Calculated properties

When the N(O)–Sn(Hf) complex in monoclinic HfO2 (P21/c, monoclinic) is calculated with PBE0 (remark: some electrons of N_O–Sn_Hf(-3) may be the host's own), the binding energy for N(O)⁻¹ + Sn(Hf)⁻² -> (N(O)-Sn(Hf))⁻³ (> 0 is attractive) is -0.69 eV.